Calculated properties

DFT (r2SCAN) predicts that Ca2Ni2Si (Fdd2) has an ε_1 at 633 nm of -1.9 and an imaginary part of the relative permittivity at 633 nm of 14.

r2SCAN+U predicts that NaV2O4 (Pmmn) has a nearest-neighbour V–O distance of 1.82 Å and a nearest-neighbour Na–O distance of 2.37 Å.

r2SCAN+U gives TiMo(PO4)3 (R3c) a theoretical electronic band gap of 1.40 eV.

DFT (r2SCAN) predicts that L12 MgAl3 has an optical absorption per unit volume of a small spherical particle in water between 400 and 700 nm of 3.5 μm²/μm³ and an optical absorption per unit volume of a small spherical particle in water between 700 and 1350 nm of 1.7 μm²/μm³.

DFT (r2SCAN) predicts that NpOsPN (P4/nmm) has a DOS(E_F) (with SOC) of 0.60 per eV per atom.

DFT (r2SCAN) predicts that GdWO4I (C2/m) has an effective mass m_n* for electrons 10° away from the a axis of 3.5 mₑ, an effective mass of electrons along the crystallographic b axis of 3.8 mₑ and an electron effective mass at 10° from the normal to the ab plane of 10 mₑ.

DFT (r2SCAN) predicts that SrAu4Zn2Al (R-3m) has a Drude plasma frequency of 5.86 eV, a root-mean-square Fermi velocity of 8.51 ×10⁵ m/s, a figure of merit ρ_0λ of 13.3 ×10⁻¹⁶ Ω m², a lowest Drude plasma frequency of 3.51 eV, a maximum plasma energy ħω_p of 6.74 eV and a figure of merit ρλ along the optimal transport axis of 10.7 ×10⁻¹⁶ Ω m².

DFT (r2SCAN) gives La2Pd4AlSn (P-3m1) a theoretical E_g (with SOC) of 0.00 eV.